We ran DFT-r2SCAN on PaS6U2 (Immm) and found that its mean Bader charge on protactinium atoms is 2.36 e, its mean Bader charge on uranium atoms is 2.10 e and its mean Bader charge on sulfur atoms is -1.09 e. When tetragonal InGaSb2(001) [zincblende (100)] on top of cubic InAs(100), lattice match 3 is calculated with r²SCAN+rVV10, the work of separation is 1.69 J/m² and the interfacial dipole is 0.03 eV. When Pd3Pt (Cmmm) is calculated with r²SCAN + SOC, the m_orb(Pt) for M ∥ a is 0.153 μB and the orbital magnetic moment of platinum with spins along the b axis is 0.150 μB. When MnV5 (C2/m) is calculated with r²SCAN + SOC, the MAE per unit volume is 0.0067 MJ/m³ and the magnetocrystalline anisotropy energy is 0.0011 meV per magnetic atom. We ran r²SCAN+U+rVV10 shifted to the HSE06 gap on ordered Hf0.5Ti0.5I3 (C2/m) and found that its optical constant n at 589 nm is 2.27. When the 193Ir Mössbauer spectrum of Y3Ir2Ge3 (Cmcm) is calculated with DFT-r2SCAN, the ΔE_Q(Ir) is 4.00 mm/s, the electric field gradient V_zz at Ir is 25.9 ×10²¹ V/m² and the η of the EFG at Ir is 0.09. We ran r²SCAN+rVV10 shifted to the HSE06 gap on C14H11N3S2 (P-1) and found that its optical constant n at 589 nm is 2.15. We ran DFT-r2SCAN on In2IrSn (Cmcm) and found that its electric field gradient V_zz at Ir is 7.30 ×10²¹ V/m², its η of the EFG at Ir is 0.81, its magnitude of C_Q(Ir) is 144 MHz and its highest zero-field quadrupole resonance frequency of the Ir nuclei is 79.5 MHz. We ran r²SCAN + SOC on CoHf5Zn4 (P4/mmm) and found that its MAE per unit volume is 0.66 MJ/m³ and its magnetocrystalline anisotropy energy is 0.71 meV per magnetic atom. When FeB4 (P63/mmc) is calculated with r²SCAN + SOC, the Fe orbital moment for magnetization along the c axis is 0.011 μB and the m_orb(Fe) for M ∥ a is 0.012 μB. When PtRhRuTi (Pmmm) is calculated with DFT-r2SCAN, the magnitude of C_Q(Ru) is 29.2 MHz, the highest zero-field quadrupole resonance frequency of the Ru nuclei is 7.90 MHz, the electric field gradient V_zz at Pt is -6.25 ×10²¹ V/m² and the η of the EFG at Pt is 0.30. When Br2F2Ir (Cmmm) is calculated with r²SCAN+rVV10, the magnitude of the Ir spin magnetic moment with spin-orbit coupling is 0.09 μB. When K2O6Rb3U (C2/m) is calculated with DFT-r2SCAN, the electron effective mass for density of states calculations is 15 mₑ, the effective DOS N_c (T = 300 K) is 1.4e+21 per cm³, the hole effective mass m_h* is 9.4 mₑ, the hole DOS mass m_dh is 11 mₑ and the effective density of states in the valence band at 300 K is 9e+20 per cm³. We ran DFT-HSE06 on a P_Si center in 3C-CSi (remark: further charges may be stable) and found that its (0/+) thermodynamic transition level above the valence band edge is 2.19 eV. In the lab, CSi (6H, P63mc) shows a defect level below the conduction band of 0.135 eV (for P, donor, deeper of two levels). We ran DFT-r2SCAN on CrFeGeMn (I-4m2) and found that its DOS at the Fermi level is 0.58 per eV per atom. We ran r²SCAN + SOC on CoIr (P-6m2) and found that its Ir orbital moment for magnetization along the c axis is 0.011 μB, its m_orb(Co) for M ∥ a is 0.104 μB and its m_orb(Ir) for M ∥ a is 0.080 μB.